formula & space group & case & functional & volume [Å^3/atom] \\
\hline
Mo8Zn56F & F-43m & no spin & DFT (r2SCAN) & 14.3 \\